process e⁻ + MoO(OH) → MoO⁻ + OH (DEA, gas phase) by B2GP-PLYP-D3(BJ)//ωB97X-D3(BJ) (remark: not checked against measurements; a ground state's spin is unsure) -> thermochemical onset at 0 K 3.98 eV
otherwise H-covered Si(001)-2×1, reaction Ge2H5* → GeH* + GeH4(g) (elimination from an adsorbed fragment; the group's GeH3 leaves with one of its own H atoms) at the two atoms of one dimer (Ge-Ge2H5 and Ge-H), 2.36 nm² cell by r2SCAN+rVV10 (remark: the saddle covers only part of the step) -> TS distance between the Ge and H atoms that become bonded 1.81 Å, transition-state interatomic distance of the Ge–Ge bond broken in the reaction 2.56 Å, d(Ge–H) at the TS (bond cleaved) 1.73 Å, lower bound on the imaginary frequency of the transition state 259 cm-1
Heusler Pd2HfAl by RPBE (remark: not checked against measurements; the lattice has imaginary phonons at 295 K in one or more functionals) -> Sharvin conductance per unit area through the (001) plane 0.586 ×10¹⁵ S/m², Sharvin conductance per unit area through the (110) plane 0.662 ×10¹⁵ S/m², Sharvin conductance per unit area through the (111) plane 0.712 ×10¹⁵ S/m², ballistic conductance per area, mean over all planes 0.662 ×10¹⁵ S/m²
AlN (P63mc), wurtzite structure, under a constant hydrostatic pressure of 8 GPa, in tension along [2-1-10], other stresses relaxed, stress and strain counted from the hydrostatic state by DFT (r2SCAN) -> tensile Cauchy stress σ at a strain of 1% 3.52 GPa, tensile Cauchy stress σ at a strain of 2.5% 8.41 GPa, tensile Cauchy stress σ at a strain of 5% 15.8 GPa, tensile Cauchy stress σ at a strain of 7.5% 22.0 GPa, tensile Cauchy stress σ at a strain of 10% 27.4 GPa, tensile Cauchy stress σ at a strain of 12.5% 31.5 GPa